Formula & Case & Theory & Remark & Result \\
\hline
formation of RuO$_3$(CH$_3$O)(OH) from RuO$_4$ and CH$_3$OH via gas-phase addition & - & transition-state theory with Eckart tunneling on ωB97M-V//ωB97X-D3(BJ) & not checked against measurements; may be far slower at low pressure & base-10 logarithm of the limiting high-pressure rate constant k$_∞$ in cm³ molecule⁻¹ s⁻¹ at 100 °C -30.1; base-10 logarithm of the limiting high-pressure rate constant k$_∞$ in cm³ molecule⁻¹ s⁻¹ at 200 °C -26.6; base-10 logarithm of the limiting high-pressure rate constant k$_∞$ in cm³ molecule⁻¹ s⁻¹ at 300 °C -24.3; base-10 logarithm of the limiting high-pressure rate constant k$_∞$ in cm³ molecule⁻¹ s⁻¹ at 400 °C -22.7 \\
hydroxylated alpha-Al$_2$O$_3$ (0001) carrying 15.3 × 10¹⁴ bridging OH/cm² & band of the O-H stretch of hydrogen-bonded OH bonded to two Al and Hf (2 modes per cell) at the reacting site after the step O-H* + Hf(MeCp)2Me(OMe) → O-Hf(MeCp)2(OMe)* + CH4, supercell cross-section 1.4 nm² & PBEsol & such values missed their lab check in r2SCAN+rVV10; the product may have lower forms & intensity-weighted band centre (harmonic) 3246 cm⁻¹ \\
atomic nitrogen on the bare In$_{0.5}$Ga$_{0.5}$As(110) surface & coverage of 0.69 nm⁻² & r²SCAN+rVV10 & the alloy is an ordered stand-in; a bond of the surface opens & d$_{min}$(N_ads-In_surf) 2.13 Å; d$_{min}$(N_ads-Ga_surf) 1.90 Å; d$_{min}$(N_ads-As_surf) 1.84 Å \\
anatase TiO$_2$(001) hydroxylated to 4.7 terminal OH groups/nm² & C atom (bonded to 3 H and C) of intact adsorbed EtSH, surface coverage 0.78 nm⁻² & r²SCAN ΔSCF on r²SCAN+rVV10 geometries & not checked against measurements; the real surface's full reconstruction is left out & C 1s BE shift referenced to C with 3 H and one C as bonded neighbours in ethanethiol vapour -0.56 eV; initial-state part of the C 1s shift (relative to C bonded to 3 H and C in gaseous EtSH) 0.55 eV; final-state (screening) part of the C 1s shift (relative to C bonded to 3 H and C in gaseous EtSH) -1.11 eV \\
Cl-covered Si(001)-2×1 with rebonded SB steps & reaction H(g) + Cl* → HCl(g) (abstraction by a radical) at a surface Si atom that is rebonded to a step, 4.73 nm² cell & transition-state theory on rev-vdW-DF2//r²SCAN+rVV10 & r2SCAN+rVV10 missed its lab check on barriers & log10 of the rate in s⁻¹ per unoccupied site for gas-phase reactant at 1 Torr crossing the barrier at 400 °C 5.2; log10 of the rate in s⁻¹ per unoccupied site for gas-phase reactant at 1 Torr crossing the barrier at 600 °C 5.4 \\
SiFI3 adsorbed on Ni-terminated δ-Ni2Si(100) (axes b < a < c) & - & detailed balance with unit sticking on rev-vdW-DF2 & this method missed its lab check on binding energies & log10 of the thermal desorption rate constant k$_{des}$ in s⁻¹ at 200 °C -0.9; log10 of the thermal desorption rate constant k$_{des}$ in s⁻¹ at 300 °C 2.3; log10 of the thermal desorption rate constant k$_{des}$ in s⁻¹ at 400 °C 4.4 \\
cuprite (Cu$_2$O) & substitutional hydrogen impurity at the oxygen site & r2SCAN & - & number of unpaired electrons in the +1 charge state 0.0; number of unpaired electrons in the 0 charge state 1; number of unpaired electrons in the -1 charge state 0.0; on-site magnetic moment of H in the 0 charge state, integrated over the PAW sphere 0.05 Bohr magnetons \\
SiI$_2$ on Mo(111) & - & optB88-vdW//rev-vdW-DF2 & the same calculation in rev-vdW-DF2 missed its lab check & chemisorption or physisorption energy (negative if bound) -4.07 eV; reaction energy to form it from the gases HI, SiH$_4$ and H$_2$ -4.20 eV \\
w-AlN with 25% Sc on the cation sublattice, ordered as complete columns parallel to c & stress-free Al$_{36}$Sc$_{12}$N$_{48}$ supercell, coherent polarization reversal via the layered hexagonal structure & HSE06 on r²SCAN+rVV10 geometries & - & computed band gap E$_g$ (at the transition state) 2.66 eV \\
α-cristobalite SiO$_2$(101) surface with a coverage of 4.9 F/nm² & etch step (*O)3SiF + HF(g) + HF(g) → (*O)2SiF2 + *OH + HF(g) (HF breaking the Si-O back bond, with a second HF as the proton's relay), supercell cross-section 1.63 nm² & HSE06-D3(BJ)//r²SCAN+rVV10 & - & computed band gap of the thin slab before the reaction step, including surface states 8.23 eV; vacuum-referenced highest occupied eigenvalue of the slab prior to the step -10.3 eV; E$_{LUMO}$ − E$_{vac}$ of the slab before reaction -2.07 eV; computed E$_g$ of the thin slab at the TS, surface states included 8.07 eV; computed band gap E$_g$ of the thin slab after reaction (surface states included, any gas-phase product removed) 8.19 eV; position of the slab's highest occupied electronic level after the step and loss of any gaseous product (vacuum level set to zero) -10.1 eV \\
(0001) face of graphite & one impact of a neutral 56 eV Ar atom, θ$_i$ = 0° from the normal, aim point 0.1 Å off the center of the widest top-layer gap, impact parameter b = 1.32 Å (top C) and 1.36 Å (top C), T$_{slab}$ = 0 K, depth = 0 at the topmost host atom, positive downward & r²SCAN molecular dynamics & the total energy wasn't well conserved; one trajectory, not a mean & kinetic energy of the impinging particle at a simulation time of 37.3 fs 0.57 eV; kinetic energy of the impinging particle at a simulation time of 78.1 fs 2.10 eV; kinetic energy of the impinging particle at a simulation time of 105.5 fs 6.78 eV; kinetic energy of the impinging particle at a simulation time of 116.1 fs 7.22 eV; kinetic energy of the impinging particle at a simulation time of 127 fs 7.50 eV; kinetic energy of the impinging particle at a simulation time of 148.8 fs 7.66 eV \\
amorphous multicomponent oxide with In, Ga and Zn cations in a mole ratio of 5:1:3 & O atom (neighbours Zn at 1.99 Å (which has 4 O), Zn at 1.99 Å (4 O), Ga at 2.05 Å (5 O), In at 2.10 Å (5 O)), non-defective cell, melt-quench realization 3, spectrum broadened by 1 eV, photon energies calibrated using the experimental ZnO peak & r²SCAN with a full core hole & not checked against measurements; a learned potential made the glass & O K-edge σ$_{abs}$ at peak 1 of 3 1.01 Mb; O K-edge XANES peak height (absolute cross section, 2nd of 3 peaks) 0.95 Mb; σ$_{peak}$ (O K-edge XAS, peak 3 of 3) 0.46 Mb \\